Simulation summary

gold gallium oxide AuGaO2 [P63/mmc], neutral Au monovacancy (V_Au), 32-site supercell | DFT (PBE) | average outward breathing displacement of the defect's nearest neighbours 0.058 Å | largest atomic shift in the host crystal 0.058 Å
Ti2CuAl intermetallic [Pmmm], neutral Cu monovacancy (V_Cu), 32-site supercell | DFT (PBEsol) | average outward breathing displacement of the defect's nearest neighbours 0.026 Å | largest atomic shift in the host crystal 0.125 Å